compound & space group & system & theory & remark & result \\
\hline
RbCo$_3$O$_6$ & C2/m & -2% isotropic strain within the (010) plane & DFT-PBEsol & - & density of states within about 0.2 eV of the Fermi level 0.671 states/eV per atom; spin polarisation near the Fermi level -90.33 %; largest spin moment on one atom 0.540 μB; energy relative to the unstrained cell 5.835 meV/atom; mean in-plane stress, positive in tension -3.281 GPa \\
Pd5ZnSb & P4/mmm & - & DFT-PBEsol & doubtful & density of states within about 0.2 eV of the Fermi level 0.485 states/eV per atom \\
Fe$_7$Ni$_2$ & P-31m & - & v2-sregTM & - & density of states within about 0.2 eV of the Fermi level 0.827 states/eV per atom; spin polarisation near the Fermi level -64.46 %; largest spin moment on one atom 2.699 μB \\
Ta3B2 & P4/mbm & - & hybrid DFT (HSE06) & - & density of states within about 0.2 eV of the Fermi level 0.211 states/eV per atom; shear modulus (Hill average) 207.2 GPa; Young's modulus (Hill average) 497.5 GPa; elastic constant C11 582.6 GPa; elastic constant C12 116.6 GPa; elastic constant C13 148.4 GPa \\
NiAl$_2$Se$_4$ & C2/m & in the NiCo$_2$Se$_4$ lattice & BEEF-vdW & - & density of states within about 0.2 eV of the Fermi level 0.416 states/eV per atom \\
ScZr$_2$Au$_3$Al$_3$ & Amm2 & -1% isotropic strain within the (001) plane & r2SCAN-L & - & density of states within about 0.2 eV of the Fermi level 0.395 states/eV per atom; energy relative to the unstrained cell 2.523 meV/atom; mean in-plane stress, positive in tension -2.092 GPa \\
Ca$_2$Pt$_2$Zn & Immm & - & rev-vdW-DF2 & - & density of states within about 0.2 eV of the Fermi level 0.409 states/eV per atom \\
ZnRhSi$_2$ & P4/nmm & uniaxial strain ∥ [010]: +4.5% & DFT (LDA) & - & density of states within about 0.2 eV of the Fermi level 0.296 states/eV per atom; uniaxial stress, positive in tension 3.241 GPa \\